Simulation summary

Ag2CdI4 (space group I-42m)
functional: r2SCAN+rVV10 and r2SCAN
wavenumber of the most intense Raman band: 120 cm⁻¹
percentage share of the strongest Raman line in the spectrum's area: 29
scattering efficiency per unit path length and solid angle of the strongest Raman peak: 410 ×10⁻⁹ per cm per sr
summed Raman efficiency ΣS_i (all peaks): 1400 ×10⁻⁹ per cm per sr
average electronic contribution to the dielectric constant: 4.50